Simulation summary

InGaZnO4 in the amorphous phase, O atom (neighbours Zn at 1.91 Å (which has 4 O), Zn at 2.06 Å (5 O), In at 2.15 Å (5 O), In at 2.35 Å (6 O); 1.79 Å from the defect) at an O vacancy (charge +2; the missing O was bonded to 1 In, 1 Ga and 1 Zn; nearest metals In at 2.1 Å, Ga at 2.3 Å, Zn at 2.4 Å, In at 3.0 Å and In at 3.4 Å) by LAK on r2SCAN geometries (remark: such values missed their lab check; a learned potential made the glass) => ¹⁷O NMR quadrupolar coupling parameter C_Q 2.27 MHz, quadrupolar asymmetry 0.64